- TiW2Si2C5 (R3m, #160): DFT-PBE volume 12.0 Å³ per atom
- SrSiSb (R3, #146): TPSS density of states within about 0.4 eV of the Fermi level 0.434 states/eV per atom
- GaAlNSb (P3m1): PW91 volume 19.9 Å³ per atom
- aluminium nitride, on the lattice of GaN: r2SCAN0 computed smallest direct gap 5.635 eV [experimental value: unstrained AlN (2H, P63mc): band gap 6.2 eV (300 K)]
- CoNi4Al5 (P4/mmm), +1% uniaxial strain along [100]: DFT-PBEsol lattice constant c 14.32 Å, density 6.100 g/cm³, mean distance to the nearest neighbour 2.472 Å, shortest distance from Al to its first shell of neighbours 2.461 Å, longest distance from Al to its first shell of neighbours 2.482 Å, mean transverse strain -0.357 %
- Pb2FeTeO6 (Fm-3m, #225): SevenNet-l3i5 (machine-learned potential) lowest optical phonon at the zone centre (negative if imaginary) -166.2 cm⁻¹
- In5AlN6 (P3m1, #156), +1.5% biaxial strain in the (0001) plane: DFT-PBE lattice constant a 3.550 Å, lattice constant c 16.90 Å, density 6.168 g/cm³, mean distance to the nearest neighbour 2.118 Å, shortest distance from Al to its first shell of neighbours 1.884 Å, longest distance from Al to its first shell of neighbours 2.106 Å
- TaNbO5 (Pm, #6), -1.2% biaxial strain in the (010) plane: DFT-PBE volume 13.8 Å³ per atom
- zinc-blende SiGe (F-43m, #216): DFT-PBE (remark: doubtful: it includes the strain energy of another functional's geometry) energy relative to the R3 structure -8.12 meV/atom
- CdZnSSe (Pmm2): Stillinger-Weber (force field) volume 23.7 Å³ per atom
- CoAg (R-3m, #166), at 3 GPa: EAM (force field) volume 14.0 Å³ per atom
- boron nitride, 2D form, +1.6% biaxial strain in its plane: DFT (r2SCAN) energy relative to the unstrained cell 14.97 meV/atom, mean in-plane stress, positive in tension 5.474 N/m
- SnSiO4 (Cmmm, #65), +0.8% biaxial strain in the (100) plane: rigid-ion Morse (force field) volume 10.2 Å³ per atom
- TiSiC2 (P3m1, #156), P3m1 order with 25% unlike pairs: DFT-PBEsol computed band gap 1.02 eV
- Co9PtNi2 (P4/mmm), +4.5% biaxial strain in the (001) plane, other dimensions held: DFT-PBEsol density of states within about 0.4 eV of the Fermi level 1.196 states/eV per atom, spin polarisation near the Fermi level -70.88 %, largest spin moment on one atom 1.736 μB, mean in-plane stress, positive in tension 18.32 GPa
- SnPbSe2, sheet: LAK (remark: doubtful: it relaxed to a cell whose proportions differ from the given one's by over 8%) ionization potential 4.27 eV
- KCdSb (P4/nmm, #129), -3% biaxial strain in the (001) plane: DFT (r2SCAN) (remark: without LO-TO splitting) top optical phonon 155 cm⁻¹
- SnPtS4, sheet: HSE06@PBE electron affinity 4.59 eV
- Ag2CuIn (P3m1, #156): DFT (r2SCAN) computed band gap 0.00 eV
- Ta2Se3S, 2D form: PW91 (remark: doubtful) work function 5.61 eV
- Cu2In2S3Se (C2, #5), +1% uniaxial strain along [010]: DFT-PBEsol energy relative to the unstrained cell 0.288 meV/atom, uniaxial stress, positive in tension 0.427 GPa
- Ge3As4 (I-43d, #220): DFT-PBEsol lowest optical phonon at the zone centre (negative if imaginary) 39.00 cm⁻¹
- Mg2CuCd (Fm-3m): DFT-PBEsol lowest optical phonon at the zone centre (negative if imaginary) 81.82 cm⁻¹
- KYCrO3 (Imm2, #44): BLYP (remark: not the ground state) net moment 0.51 μB per atom
- K2CuAsCl6 (Fm-3m, #225): DFT-PBE hole mass (harmonic mean over directions) 0.357 m_e
- Ge2TiZrO6 (P4/mmm, #123): DFT (LDA) (remark: doubtful: it includes the strain energy of another functional's geometry) energy of formation -2.34 eV per atom
- Ge2InGaSe5 (P3m1, #156): DFT (LDA) energy of formation -0.35 eV per atom
- CuGeSb2S5 (P3m1, #156): revPBE density of states within about 0.2 eV of the Fermi level 0.474 states/eV per atom
- SiGe5N8 (Pm, #6), +3% biaxial strain in the (001) plane, other dimensions held: rSCAN computed smallest direct gap 1.976 eV
- Si3Ge5 (Pm, #6), +2% biaxial strain in the (010) plane: DFT-PBEsol (remark: doubtful) energy relative to the unstrained cell 9.256 meV/atom
- Cu5AgSn2 (Pmm2): DFT-PBE density of states at the Fermi level 0.256 states/eV per atom
- SrHfRu2Si2 (P4mm, #99): MACE-MPA-0 (machine-learned potential) volume 20.2 Å³ per atom